Relaxed structures from a DFT study of one impact of a neutral 50 eV Ar atom on fluorinated monoclinic HfO2(-111), with 18.3 F per nm², after 4.6 exchanges per nm² of O for 2 F; incident along the normal, aimed at a point 0.1 Å from the highest Hf atom, on a line that passes 1.35 Å from F 1.2 Å above the top and 1.67 Å from F 1.0 Å above the top

They can include metastable forms, forms that only their symmetry keeps from distorting, and reference structures, such as a clean host or a free molecule. Many lattices were held, and may come from another functional. Learned potentials proposed many of the starting structures, and made any amorphous part.

A slab after an impact (60 F, 36 Hf and 42 O atoms), relaxed in r2SCAN with the first 45 atoms held:
138
Lattice="11.8704 0 0 -4.9449 11.0328 0 0 0 27.2" pbc="T T F"
F 9.338 1.95 2.002
F 3.736 5.632 2
F -1.868 9.308 2
F 6.496 1.331 2.55
F 0.893 5.012 2.549
F 7.156 8.689 2.55
F 2.478 2.904 2.79
F 8.741 6.584 2.793
F 3.136 10.257 2.793
F -0.059 2.375 2.91
F 6.208 6.051 2.912
F 0.603 9.726 2.913
F 7.902 3.656 3.112
F 2.297 7.333 3.113
F -3.308 11.009 3.113
F 10.588 0.273 3.436
F 4.982 3.952 3.436
F -0.624 7.63 3.437
O 4.238 0.622 3.831
Hf 9.644 2.478 3.787
O -1.368 4.301 3.831
Hf 4.039 6.155 3.787
O 4.898 7.978 3.832
Hf -1.566 9.832 3.787
Hf 6.326 0.195 4.047
Hf 0.721 3.875 4.045
Hf 6.986 7.552 4.046
Hf 3.796 2.488 4.232
Hf -1.809 6.166 4.234
Hf 4.457 9.844 4.233
F 8.348 0.873 4.5
F 2.743 4.551 4.499
F -2.862 8.229 4.502
Hf 0.484 0.349 4.714
Hf 6.749 4.027 4.713
Hf 1.143 7.705 4.713
F 1.806 2.053 4.871
O 5.873 2.157 4.941
F 8.072 5.729 4.874
O 0.267 5.835 4.941
F 2.467 9.407 4.875
O 6.533 9.512 4.942
O -0.677 2.062 5.205
O 5.588 5.74 5.205
O -0.017 9.419 5.206
O 8.46 3.196 5.435
O 2.912 6.922 5.425
O -2.706 10.577 5.487
O 3.758 2.866 6.188
O -1.758 6.597 6.23
O 4.466 10.213 6.179
O 1.035 3.881 6.395
O 6.569 0.169 6.462
O 7.318 7.516 6.526
O 0.211 0.269 6.837
O 6.494 3.953 6.823
O 0.878 7.63 6.783
Hf 5.431 1.975 7.088
O -1.489 4.094 7.136
Hf -0.05 5.561 7.088
Hf 6.216 9.312 7.064
O 4.96 7.76 7.304
Hf 0.369 9.634 7.287
O 4.191 0.4 7.362
Hf 5.988 5.941 7.382
Hf 2.994 7.223 7.422
O 9.572 1.655 7.483
Hf -0.338 2.35 7.483
Hf 8.506 3.46 7.483
O 4.032 5.365 7.5
Hf -2.709 10.867 7.518
O -1.554 9.04 7.619
Hf 8.31 0.115 7.694
Hf 2.7 3.799 7.755
Hf -2.85 7.457 7.764
O 2.458 9.194 8.039
O 8.175 5.501 8.115
O 1.677 1.846 8.249
O 7.132 1.889 8.273
O 1.738 5.815 8.277
O -3.934 9.227 8.302
O 4.475 2.934 8.636
F 5.059 10.137 8.553
F 0.259 4.141 8.685
F -0.96 6.641 8.705
F 0.542 9.986 9.341
O 6.084 6.045 9.417
O -0.668 2.108 9.536
O 8.652 3.371 9.641
O 3.404 7.344 9.567
F -2.505 10.931 9.634
O 7.893 0.03 9.772
O 2.534 3.934 9.802
O -3.018 7.265 9.999
F 0.819 7.698 10.089
F 6.928 10.788 10.083
Hf 7.86 5.357 10.241
Hf 2.416 9.152 10.215
F 6.388 8.383 10.303
Hf 7.436 1.856 10.433
Hf 2.204 5.841 10.362
Hf 1.034 1.502 10.488
F 5.421 1.483 10.508
F 6.329 3.753 10.516
F -1.643 5.118 10.458
Hf 4.266 3.305 10.622
Hf -3.677 9.288 10.684
F -1.591 9.043 10.973
Hf -1.103 7.075 11.086
F 4.215 9.162 11.119
F 0.651 3.4 11.245
O 4.023 5.298 11.175
Hf 4.992 7.118 11.168
F 2.921 1.954 11.287
Hf 10.383 3.136 11.277
F 9.148 1.548 11.49
F 0.49 5.782 11.469
F 6.78 6.132 11.78
F 2.604 7.384 11.788
F -3.343 10.967 11.836
F 8.458 4.133 11.858
F 1.593 9.894 11.934
F -0.364 1.472 11.996
F 6.935 1.773 12.441
F 7.893 8.553 12.39
F -2.164 6.539 12.525
F -0.057 8.029 12.616
F 4.763 3.176 12.681
F -1.169 3.795 13.018
F 5.011 7.438 13.014
F 4.688 0.374 13.067
Hf 0.535 9.599 13.802
Hf 5.617 1.999 14.122
F 6.389 0.207 14.774
F 1.793 8.585 14.76
F -1.038 9.398 14.794
F 6.908 3.085 14.949
F 4.185 2.169 15.328
